Q: What does SevenNet-0 (machine-learned potential) give for Mn at the Al position (Mn_{Al}) (12-fold site) in ε-Al₈Fe₅ (1 of 16 replaced)?
A: The ΔE_sub is 0.3 eV.

Q: What does PBEsol give for the (0001) face of Al₂Ag₄Mg (R-3m) (13.9-Å-thick slab)?
A: The near-Fermi-level density of states (DOS, window half-width ≈ 0.2 eV) is 0.281 states/eV per atom.

Task: estimate the HSE06@PBE result for Ta₂O₅ (Pbam).
Answer: calculated largest eigenvalue gap in the neighborhood of the Fermi level 4.868 eV and calculated highest occupied to lowest unoccupied eigenvalue gap 4.868 eV
Experiment gives Ta2O5 (phase not stated) a band gap of 4.2 eV (300 K).

Q: What does HSE06 give for Ag₄Te₁₁SI₄ (P1) (intermediate pair configuration)?
A: The length of lattice vector a is 10.39 Å, the lattice constant b is 10.14 Å, the unit cell dimension c is 16.22 Å and the shortest S···S pair distance d_min is 3.678 Å.